Computed values

Calculations on Ac3SbSe3 in Cc with an optimally tuned hybrid (PBE-based) yield an optimally tuned αSR of 24.2 % and a Wannier spread Ω of the orbital used for tuning of 4.52 Å².